low-density a-InGaZnO<sub>4</sub> (ρ = 5.53 g/cm³), O atom (neighbours Ga at 1.82 Å (which has 4 O), Zn at 1.99 Å (4 O), In at 2.10 Å (5 O)), non-defective cell, melt-quench realization 2 | LAK ΔSCF on r2SCAN geometries (remark: not checked against measurements; a learned potential made the glass) | core-level O 1s binding-energy shift (relative to its element's mean in the defect-free film) -0.57 eV